Simulation summary

- GaMe3 adsorbed on bare monoclinic HfO2(-111), not dissociated, surface concentration 0.76E14 cm-2: HSE06-D3//r²SCAN+rVV10 (remark: not checked against measurements) E_ads (negative for stable adsorption) -1.68 eV
- zinc blende AlP in #216, Ru_Al defect, Δμi = 0 for all elements, relative to the elemental phases: rev-vdW-DF2 with HSE06 band edges (remark: not checked against measurements) defect formation enthalpy with the Fermi energy at midgap 2.68 eV, lowest-formation-energy charge state at midgap 1 e